ωB97M-V//ωB97X-D3(BJ) run on gaseous Nb(SH)2, name: bis(sulfanyl)niobium (remark: a ground state's spin is unsure) finished: ΔE_relax (anion, neutral geometry → anion geometry) = -0.19 eV
ωB97M-V//ωB97X-D3(BJ) run on gaseous SiH3OO, name: silylperoxyl radical finished: anion energy change on relaxation from the neutral geometry (with rearrangement) = -1.44 eV
ωB97M-V//ωB97X-D3(BJ) run on gaseous MoO2Cl(OiPr), name: chloro(isopropoxo)dioxomolybdenum finished: ΔE_relax (anion, neutral geometry → anion geometry) = -0.92 eV
ωB97M-V//ωB97X-D3(BJ) run on gaseous InCl2(NC4H8), name: dichloro(pyrrolidino)indium finished: ΔE_relax (anion, neutral geometry → anion geometry) = -1.38 eV
ωB97M-V//ωB97X-D3(BJ) run on gaseous TaCl5(SMe2), name: pentachloro(dimethyl sulfide)tantalum finished: ΔE_relax (anion, neutral geometry → anion geometry) = -0.36 eV
ωB97M-V//ωB97X-D3(BJ) run on gaseous RuI2(CO), name: carbonyldiiodoruthenium finished: ΔE_relax (anion, neutral geometry → anion geometry) = -0.11 eV
ωB97M-V//ωB97X-D3(BJ) run on gaseous Ge(NMe2), name: (dimethylamido)germanium (remark: a ground state's spin is unsure) finished: ΔE_relax (anion, neutral geometry → anion geometry) = -0.15 eV
ωB97M-V//ωB97X-D3(BJ) run on gaseous RhO3, name: rhodium trioxide (remark: spin-contaminated) finished: ΔE_relax (anion, neutral geometry → anion geometry) = -0.11 eV
ωB97M-V//ωB97X-D3(BJ) run on gaseous AuF2, name: gold difluoride finished: ΔE_relax (anion, neutral geometry → anion geometry) = -0.17 eV
ωB97M-V//ωB97X-D3(BJ) run on gaseous IrCl3(NH2), name: amidotrichloroiridium (remark: a ground state's spin is unsure) finished: ΔE_relax (anion, neutral geometry → anion geometry) = -0.39 eV
ωB97M-V//ωB97X-D3(BJ) run on gaseous CoCp(CO)(N2), name: carbonyl(cyclopentadienyl)(dinitrogen)cobalt (remark: a ground state's spin is unsure; spin-contaminated; the ion is at best metastable) finished: ΔE_relax (anion, neutral geometry → anion geometry) = -0.46 eV
ωB97M-V//ωB97X-D3(BJ) run on gaseous CoI(CO)3, name: tricarbonyliodocobalt (remark: a ground state's spin is unsure) finished: ΔE_relax (anion, neutral geometry → anion geometry) = -0.56 eV
ωB97M-V//ωB97X-D3(BJ) run on gaseous SeO2(OH), name: hydroxodioxoselenium finished: ΔE_relax (anion, neutral geometry → anion geometry) = -0.50 eV
ωB97M-V//ωB97X-D3(BJ) run on gaseous LaBr, name: lanthanum monobromide (remark: a ground state's spin is unsure; spin-contaminated) finished: ΔE_relax (anion, neutral geometry → anion geometry) = -0.09 eV
ωB97M-V//ωB97X-D3(BJ) run on gaseous SeOBr, name: bromooxoselenium (remark: a ground state's spin is unsure) finished: ΔE_relax (anion, neutral geometry → anion geometry) = -0.33 eV
ωB97M-V//ωB97X-D3(BJ) run on gaseous Mo(iPr)F5, name: pentafluoro(isopropyl)molybdenum finished: ΔE_relax (anion, neutral geometry → anion geometry) = -0.49 eV
ωB97M-V//ωB97X-D3(BJ) run on gaseous Mo(iPrCp)H2, name: dihydrido(isopropylcyclopentadienyl)molybdenum (remark: a ground state's spin is unsure) finished: ΔE_relax (anion, neutral geometry → anion geometry) = -0.26 eV
ωB97M-V//ωB97X-D3(BJ) run on gaseous SnCl3(OiPr), name: trichloro(isopropoxo)tin finished: ΔE_relax (anion, neutral geometry → anion geometry) = -1.38 eV
ωB97M-V//ωB97X-D3(BJ) run on gaseous TaFCl3, name: trichlorofluorotantalum (remark: spin-contaminated) finished: ΔE_relax (anion, neutral geometry → anion geometry) = -0.67 eV
ωB97M-V//ωB97X-D3(BJ) run on gaseous MnMe(CO)4, name: tetracarbonyl(methyl)manganese finished: ΔE_relax (anion, neutral geometry → anion geometry) = -0.29 eV
ωB97M-V//ωB97X-D3(BJ) run on gaseous Fe(C6H6), name: (benzene)iron (remark: spin-contaminated; a ground state's spin is unsure) finished: ΔE_relax (anion, neutral geometry → anion geometry) = -0.03 eV
ωB97M-V//ωB97X-D3(BJ) run on gaseous Mo(cod), name: (1,5-cyclooctadiene)molybdenum (remark: a ground state's spin is unsure; spin-contaminated) finished: ΔE_relax (anion, neutral geometry → anion geometry) = 0.00 eV
ωB97M-V//ωB97X-D3(BJ) run on gaseous RhMe2, name: dimethylrhodium finished: ΔE_relax (anion, neutral geometry → anion geometry) = -0.03 eV
ωB97M-V//ωB97X-D3(BJ) run on gaseous Zn(OEt), name: ethoxozinc finished: ΔE_relax (anion, neutral geometry → anion geometry) = -0.21 eV
ωB97M-V//ωB97X-D3(BJ) run on gaseous Ru(O2CH)2, name: bis(formato)ruthenium (remark: a ground state's spin is unsure) finished: ΔE_relax (anion, neutral geometry → anion geometry) = -0.11 eV
ωB97M-V//ωB97X-D3(BJ) run on gaseous Nb(O)Me2, name: dimethyloxoniobium (remark: a ground state's spin is unsure) finished: ΔE_relax (anion, neutral geometry → anion geometry) = -0.19 eV
ωB97M-V//ωB97X-D3(BJ) run on gaseous CrI, name: chromium monoiodide (remark: a ground state's spin is unsure) finished: ΔE_relax (anion, neutral geometry → anion geometry) = -0.12 eV
ωB97M-V//ωB97X-D3(BJ) run on gaseous RhCl4, name: rhodium tetrachloride finished: ΔE_relax (anion, neutral geometry → anion geometry) = -0.62 eV
ωB97M-V//ωB97X-D3(BJ) run on gaseous SOBr, name: bromooxosulfur (remark: a ground state's spin is unsure) finished: ΔE_relax (anion, neutral geometry → anion geometry) = -0.36 eV
ωB97M-V//ωB97X-D3(BJ) run on gaseous Ir(iPr-amd), name: (N,N'-diisopropylacetamidinato)iridium (remark: a ground state's spin is unsure) finished: anion energy change on relaxation from the neutral geometry (with rearrangement) = -0.33 eV
ωB97M-V//ωB97X-D3(BJ) run on gaseous FeCl3, name: iron trichloride finished: ΔE_relax (anion, neutral geometry → anion geometry) = -0.24 eV
ωB97M-V//ωB97X-D3(BJ) run on gaseous In(NEtMe)2, name: bis(ethylmethylamido)indium finished: ΔE_relax (anion, neutral geometry → anion geometry) = -0.48 eV